Simulation summary

At the DFT-LDA level, a neutral arsenic antisite on the aluminum site (As_Al) (next to 1 As and 3 Sb) in Al₄As₂SbP (R3m, No. 160) (32-atom cell) shows a net spin moment of the cell of 0.090 μB and a largest spin moment on one atom of 0.014 μB. At the DFT (PBEsol) level, a neutral titanium antisite on the hafnium site (Ti_Hf) in Ti₂HfCN₂ (I4mm, No. 107) (30-atom cell, from the pure elements) shows a formation energy of 0.17 eV.